We ran r²SCAN on BaZn2Si2O7 (Cmcm) and found that its energy of a vacancy of O in a face is 5.08 eV.